DFT results

r2SCAN+rVV10 gives initially clean amorphous Al₂O₃ after adsorption of 0.9 HBr/nm² (lateral cell area of 1.11 nm²) (remark: a rebuilt layer, which a real surface needn't reach; from a provisional projection; one patch of a glass that a learned potential made) an arithmetic mean of the H-O ICOHP over added H atoms bonded to 1 O of -9.24 eV and an average H–O ICOBI of added H atoms coordinated to 1 O of 0.80.